First-principles data

Within DFT (PBEsol), the O site occupied by F in a stack of amorphous HfO2 between two TiN(111) contacts with an extra 5.2 O per nm² (distance to the outermost electrode plane 1.9 Å, interface 1, neighbours: 1 Hf, 3 Ti, sheet density 8.6×10¹³ cm⁻²) (remark: one site in one model; the defect moves or rebonds away from this site; includes a wider rearrangement of the stack; another form of the defect shifts it differently; the oxide holds a little charge at the Fermi level; only its sign was checked against measurements) is found to have a shift of the electron barrier (positive if the effective work function rises) of 0.31 eV.
Within HSE06 hybrid DFT, a phosphorus substitutional on silicon complexed with an oxygen substitutional on carbon (P_Si–O_C) in 4H-silicon carbide (4H polytype, charge +2, spin 1/2, on the hexagonal site of C and the quasi-cubic site of Si, about Cs symmetry, nucleus: Si with 4 C at 1.87 to 1.92 Å, 3.09 Å from the atom with the most spin, mean of 2 alike) is found to have a net spin on the atom (in its Voronoi cell) of 0.007 electrons, a net s spin on the atom (in its PAW sphere) of 0.001 electrons, a net p spin on the atom (in its PAW sphere) of 0.002 electrons and a net d spin on the atom (in its PAW sphere) of 0.001 electrons.
solute Cl at the Mo(110)/bcc-Ta(110) CSL heterointerface (area per solute 0.63 nm², surface cell ratio 9:8, relative rotation 19.5°, residual Ta strain 1.1% / 1.1%) was studied in r2SCAN meta-GGA (remark: this method missed its lab check; an idealized interface, with no sites tried inside the Ta; an atom of the conductor has entered the other material), where its Rice-Wang change in the work of separation per solute atom (negative if embrittling) (solute on the Mo fracture surface) equals -5.53 eV and its change in the work of separation per area (solute on the Mo fracture surface) equals -1.40 J/m².
the gas-phase ion-pair formation e⁻ + Te(OH)(OiPr) → Te(OiPr)⁺ + OH⁻ + e⁻ was studied in CCSD(T)//ωB97X-D3(BJ) (remark: not checked against measurements), where its thermochemical threshold energy at 0 K equals 9.18 eV.
Within PBEsol on r2SCAN+rVV10 geometries, a TiO2/HfO2 superlattice (rutile phase, (001) stacking) (1 and 1 cation planes in turn, stress-free, space group Cmm2, the ideal rutile cell's axes a ≤ b) (remark: not checked against measurements) is found to have a mean Born effective charge of O along a of -2.85 e, a mean Born effective charge of O along b of -2.85 e and a mean Born effective charge of O along c of -3.06 e.
Within r2SCAN on r2SCAN+rVV10 geometries, a surface Si atom (bonded to 4 O; 2.2 Å below the adsorbate-free surface's top heavy atom) beside reacted RuO4 (turned into CH3O4Ru (with CH3 from the slab, on Si)) on amorphous SiO2 with 4.1 Si-CH3 groups/nm² (adsorbed at an areal density of 0.69/nm²) (remark: one small patch, and a learned potential made the glass; other products may be lower) is found to have a Bader charge of Si (ground state) of 3.23 e and a Bader charge of Si (with the core hole, counting its charge) of 3.49 e.
Within r2SCAN+rVV10//rev-vdW-DF2, palladium triphosphide in Im-3, #204 (remark: not checked against measurements; counts from a falsely ferromagnetic state of an element) is found to have a harmonic free energy of formation at 200 °C (from solid Pd and black phosphorus) of -0.282 eV/atom, a harmonic free energy of formation at 300 °C (from solid Pd and black phosphorus) of -0.280 eV/atom and a harmonic free energy of formation at 400 °C (from solid Pd and black phosphorus) of -0.278 eV/atom.
Interstitial Mg in cubic Sc2O3 in Ia-3 was studied in G0W0@r2SCAN + r2SCAN relaxation energies (remark: a lower state may be missing; the carriers may be the host's own; the host's gap may be too narrow; the carriers probably lie mostly on the host's atoms; not converged with the cell's size; not checked against measurements), where its transition level above valence band (+2/+1) equals 5.33 eV.
Within rev-vdW-DF2//r2SCAN+rVV10, the etch step (*N)2(*NH)Si(NH2) + HF(g) → (*N)2(*NH)SiF + NH3(g) (HF replacing NH2) on β-phase Si3N4(0001) with mixed surface termination, 6.0 NH2 plus 6.0 NH per nm² (in-plane supercell area: 1.50 nm2) (remark: not checked against measurements) is found to have an adsorption energy before reaction (negative if bound) of -0.73 eV, a reaction energy (from the separated reactants to the separated products) of -0.94 eV, a reaction energy (from the separated reactants to the adsorbed products, before desorption) of -1.22 eV and a desorption energy of the gaseous product of 0.28 eV.
one N atom replacing one O atom in amorphous In-Ga-Zn oxide (In:Ga:Zn atomic ratio 1:1:4) (O site, originally CN = 3 with r(O–Zn) = 1.90, 1.91 Å and r(O–In) = 2.07 Å) was studied in r2SCAN meta-GGA (remark: a learned potential made the glass; not checked against measurements, and a related check on crystals missed; one site in one model; may include the glass's own relaxation; includes a lasting rearrangement of the glass), where its transition level above valence band (+1/-1) equals 0.48 eV.
gaseous RhBr(CO)3 (name: bromotricarbonylrhodium) was studied in ωB97M-V//ωB97X-D3(BJ), where its change in the cation's energy on relaxing from the neutral's geometry equals -0.30 eV and its change in the anion's energy on relaxing from the neutral's geometry equals -0.40 eV.
a substrate-free HfO2 film 5 cation layers thick, cut parallel to the (110) plane of the tetragonal P42/nmc crystal (indices in the a, b, c = 3.6, 3.6, 5.2 Å setting, adsorbate-free, no symmetry breaking allowed) was studied in LDA on r2SCAN+rVV10 geometries (remark: not checked against measurements; keeps its phase only while its symmetry is held), where its surface energy (mean of both faces) equals 2.33 J/m2, its energy relative to the bulk monoclinic (P21/c) phase equals 871.5 meV per cation and its magnitude of the difference between its faces' vacuum levels equals 0.00 eV.